Si-doped InAlP2 (P-4m2, 3.12% of Al sites substituted, 3.4×10²⁰ cm⁻³), ordered alloy, periodic dopants in charge state q = 0, undoped lattice parameters from r2SCAN, w/o SOC / r2SCAN meta-GGA (remark: not checked against measurements; the sampled k-points may miss some valleys) / εF − εc for the undoped host with a jellium background at matched electron concentration 0.182 eV